First-principles data

crystal	space group	case	method	remark	work function Φ [eV]
Ti4Fe5Ga (101)	P4/mmm	film thickness 11.4 Å	DFT (r2SCAN)	doubtful	3.82
Nb2CSSe	-	neutral sulfur vacancy in a sheet, simulation box of 35 atoms	r²SCAN+rVV10+SOC	doubtful	5.20
ordered TiGe0.5Si1.5 (110)	Pmm2	film thickness 6.7 Å	DFT-PBEsol	-	3.96
Pt3Ag (11-20)	R-3m	film thickness 8.3 Å	r²SCAN+SOC	-	4.90